According to r2SCAN ΔSCF on r2SCAN+rVV10 geometries, a C atom (bonded to 3 H and C; one of 2 alike) of intact adsorbed HNEt2 on hydroxylated monoclinic HfO2(-111), with 2.3 terminal OH and 2.3 bridging OH per nm² (coverage 0.76 per nm²) (remark: not checked against measurements) has a core-level C 1s binding-energy shift (relative to C bonded to 3 H and C in gaseous HNEt2) of -0.86 eV, an initial-state part of the C 1s shift (relative to C bonded to 3 H and C in gaseous HNEt2) of 0.35 eV and a final-state (screening) part of the C 1s shift (relative to C bonded to 3 H and C in gaseous HNEt2) of -1.21 eV.

According to r2SCAN ΔSCF on r2SCAN+rVV10 geometries, a C atom (in C2H7Cl2HfN2; bonded to 3 H and N; one of 2 alike) of the adsorbed product of the step O-HfCl3* + Me2NNH2 → O-HfCl2(NHNMe2)* + HCl (earlier: HfCl4 binds at O-H and loses Cl as HCl) on hydroxylated α-cristobalite SiO2(101) (single silanols, 4.9 OH/nm²) (coverage 0.61 per nm²) (remark: not checked against measurements; the product may have lower forms) has a core-level C 1s binding-energy shift (relative to C bonded to 3 H and N in gaseous Me2NNH2, a mean over 2 such atoms) of -0.47 eV, an initial-state part of the C 1s shift (relative to C bonded to 3 H and N in gaseous Me2NNH2, a mean over 2 such atoms) of 0.51 eV and a final-state (screening) part of the C 1s shift (relative to C bonded to 3 H and N in gaseous Me2NNH2, a mean over 2 such atoms) of -0.98 eV.